* BaPd2InGe [P4/nmm]: WC density of states N(E) averaged over approximately EF ± 0.2 eV 0.625 states/eV per atom
* ordered Bi3Te1.5S2.5 [Cm]: PET-OMat-S (machine-learned potential) (remark: doubtful: it includes the strain energy of another functional's geometry) energy of mixing ΔE_mix (reference states: Bi3Te4 and Bi3S4, both in space group R-3m) 10.72 meV atom⁻¹
* MgCdHg3S5 [R3m], (11-20) facet, 6.2 Å thick: PBEsol+D3 conduction band minimum below the vacuum level 3.9 eV
* LiAuH2 [R-3m], (11-20) facet, 14.1 Å thick: PET-OMAD-S (machine-learned potential) surface energy 0.4 J m-2
* Hf5Ge3 [P63/mcm], Pb atom occupying a Hf lattice site (8-fold site), on 1 of 20 sublattice sites: vdW-DF (remark: doubtful: it includes the strain energy of another functional's geometry) substitution energy 3.3 eV
* Pd2Au4In5Sn3 [P1]: DFT (PBEsol) (remark: doubtful: the cell and its end members may not have kept one structure) energy of mixing ΔE_mix (reference states: PdAu2Sn4 and PdAu2In4, both in space group C2/m) 2.449 meV atom⁻¹
* BaAu4As2, film with its surfaces parallel to the (100) planes, thickness t ≈ 12 Å (ordered-cell indices), Cu substitution at the outermost Au sites: BEEF-vdW computed band gap 0.0 eV
* Sc2HfRu3 [P4/mmm]: r2SCAN meta-GGA density of states N(E) averaged over approximately EF ± 0.2 eV 0.546 states/eV per atom